Calculated properties

Crystal	Space group	Theory	Lattice parameter a [Å]	Unit-cell parameter c [Å]	Density [g/cm³]	Average nearest-neighbor distance ⟨dNN⟩ [Å]	Smallest first-neighbour distance of oxygen [Å]	First-shell O bond distance (max.) [Å]	lab value
OZn	P3m1, trigonal	r²SCAN	3.237	15.72	5.685	1.975	1.974	1.984	OZn (P63mc): density 5.61 g/cm³ (theoretical density)